Computed values

| compound | system | method | remark | result |
|---|---|---|---|---|
| Mo(110) (clean surface) | Ru atom (bonded to 7 C, and to 3 Mo of the surface) of intact adsorbed (benzene)(1,3-cyclohexadiene)ruthenium, θ = 0.89 nm⁻² | r2SCAN+rVV10 | partly dissociated, with a bond stretched by over 18% | smallest bonded Ru–C distance 2.12 Å; length of the longest ruthenium–carbon bond 2.41 Å; distance from Ru to the nearest surface Mo atom 2.61 Å; longest Ru–Mo bond length to the surface 3.03 Å; vertical position with respect to the top non-H surface atom prior to adsorption 2.2 Å |
| bare Co(0001) | Ru atom (in C8H10O2Ru; bonded to 6 C, and to 2 Co of the surface) of the adsorbed product of the step Ru(dmbd)(CO)3 → Ru(dmbd)(CO)2* + CO* (dmbd = 2,3-dimethylbutadiene), coverage 1.19 per nm² | r2SCAN+rVV10 | the product may have lower forms | smallest bonded Ru–C distance 1.96 Å; length of the longest ruthenium–carbon bond 2.29 Å; distance from Ru to the nearest surface Co atom 2.46 Å; longest Ru–Co bond length to the surface 2.47 Å; vertical position with respect to the top non-H surface atom prior to adsorption 2.1 Å |
| clean RuAl(110) slab | Ru atom (in C14H17Ru; bonded to 8 C, and to 2 Al and Ru of the surface) of reacted Ru(EtCp)2 (split into C14H17Ru (on Al and Ru) and H (on Ru)), θ = 1.00 nm⁻² | r2SCAN+rVV10 | other products may be lower | smallest bonded Ru–C distance 2.11 Å; length of the longest ruthenium–carbon bond 2.36 Å; distance from Ru to the nearest surface Al atom 2.64 Å; longest Ru–Al bond length to the surface 2.90 Å; Ru–Ru(surface) bond distance 3.05 Å; vertical position with respect to the top non-H surface atom prior to adsorption 2.3 Å |
| Ru(0001) (clean surface) | Ru atom (bonded to 7 C, and to 2 Ru of the surface) of intact adsorbed tricarbonyl(1,3-cyclohexadiene)ruthenium, θ = 0.99 nm⁻² | r2SCAN+rVV10 | at best metastable, as a reacted form is lower | smallest bonded Ru–C distance 1.95 Å; length of the longest ruthenium–carbon bond 2.25 Å; shortest bond length Ru-Ru (to the surface) 2.76 Å; longest bond length Ru-Ru (to the surface) 2.77 Å; vertical position with respect to the top non-H surface atom prior to adsorption 2.4 Å |
| amorphous Si3N4 with 4.3 NH2 and 4.3 NH per nm² | Ru atom (in C9H10O2Ru; bonded to 8 C) of reacted RuCpEt(CO)2 (inserted into a surface Si-N bond), coverage 0.86 per nm² | r2SCAN+rVV10 | one small patch, and a learned potential made the glass; the surface is metastable, as it has a lower form; other products may be lower | smallest bonded Ru–C distance 1.81 Å; length of the longest ruthenium–carbon bond 2.33 Å; vertical position with respect to the top non-H surface atom prior to adsorption 1.9 Å |
| Ir(111) (clean surface) | Ru atom (in C5H5Ru; bonded to 5 C, and to 3 Ir of the surface) of the adsorbed product of the step RuCp2 → Ru(C5H5)* + C5H5*, θ = 0.98 nm⁻² | r2SCAN+rVV10 | the product may have lower forms | smallest bonded Ru–C distance 2.23 Å; length of the longest ruthenium–carbon bond 2.24 Å; distance from Ru to the nearest surface Ir atom 2.48 Å; longest Ru–Ir bond length to the surface 2.50 Å; vertical position with respect to the top non-H surface atom prior to adsorption 1.9 Å |
| gaseous dicarbonyl(cyclopentadienyl)(ethyl)ruthenium (RuCpEt(CO)2) | Ru atom (bonded to 8 C), one molecule in free space | r2SCAN+rVV10 | - | smallest bonded Ru–C distance 1.85 Å; length of the longest ruthenium–carbon bond 2.30 Å |
| W(110) (clean surface) | Ru atom (in C8H8O2Ru; bonded to 6 C, and to 2 W of the surface) of reacted tricarbonyl(1,3-cyclohexadiene)ruthenium (split into C8H8O2Ru (on W) and CO (on W)), θ = 0.88 nm⁻² | r2SCAN+rVV10 | other products may be lower | smallest bonded Ru–C distance 2.02 Å; length of the longest ruthenium–carbon bond 2.38 Å; distance from Ru to the nearest surface W atom 2.52 Å; longest Ru–W bond length to the surface 2.81 Å; vertical position with respect to the top non-H surface atom prior to adsorption 2.1 Å |
| clean AlN(10$\bar{1}$0) slab | Ru atom (bonded to 5 C, and to 2 N and 2 Al of the surface) of intact adsorbed RuCp2, θ = 1.08 nm⁻² | r2SCAN+rVV10 | partly dissociated, with a bond stretched by over 18% | smallest bonded Ru–C distance 2.14 Å; length of the longest ruthenium–carbon bond 2.17 Å; bond length between adsorbate Ru and surface N 2.30 Å; bond length between adsorbate Ru and surface Al 2.66 Å; vertical position with respect to the top non-H surface atom prior to adsorption 1.7 Å |